First-principles data

- CuGeO3 (copper metagermanate) in Pnma: r²SCAN energy of formation -1.26 eV per atom
- CsLuTe2 in R-3m: DD-r²SCANH with spin-orbit coupling excess of the least direct gap over the band gap by DD-r2SCANH 0.70 eV
- A15 Ta3Sn: GGA-PBE energy of formation -0.04 eV per atom
- Na2CdS2 in P-4m2: r²SCAN density 2.90 g/cm³, cohesive energy 2.87 eV/atom
- Ca2VO4 in Cmce: r²SCAN (remark: the magnetic order is undecided) largest atomic moment 0.76 μB, magnetisation 0.14 T, size of the spin polarisation at Fermi level 100 %, lead of parallel spins over the best other order 0.0 meV per magnetic atom
- MnTe (manganese monotelluride) in P4/nmm, transition: Néel: r²SCAN linear response, mean field mean-field Néel temperature by linear response 1027 K
- NaTi6H2Cl14 in P-3m1: r²SCAN+rVV10 density 2.71 g/cm³, energy above competing phases 73 meV/atom, cohesive energy 4.06 eV/atom, states at Fermi level 0.37 per eV per atom
- HfTaMo4 in F-43m: GGA-PBE volume 17.6 Å³ per atom
- Pm2O3 in C2/m, gap: HSE06, wavelength: 589, thickness: 500: PBE with independent particles and HSE06's gap, where absorption reaches 1 per μm (remark: by direct transitions alone, 0.29 eV above the indirect gap) photon energy at which absorption reaches 1 per μm 5.53 eV
- IrSeCl in P6_3mc: r²SCAN+rVV10 energy of formation -0.52 eV per atom
- MnNi3Al2 in P-3m1: r²SCAN net moment 0.00 μB per atom
- CrTiOBr7 in Fmm2: GGA-PBE largest atomic moment 1.76 μB, magnetisation 0.02 T, lead of parallel spins over the best other order 0.0 meV per magnetic atom
- AgCrSnS4 in Imma: r²SCAN net moment 0.00 μB per atom
- RbFe2Te3 in Cmcm: r²SCAN linear response magnon bandwidth by linear response 261 meV, Curie-Weiss temperature by linear response -930 K, magnon speed by linear response 76.8 km/s
- TaCoNi2 in Amm2: r²SCAN volume 11.9 Å³ per atom
- CsCuTe4 in P2_12_12_1: r²SCAN+rVV10 volume 37.5 Å³ per atom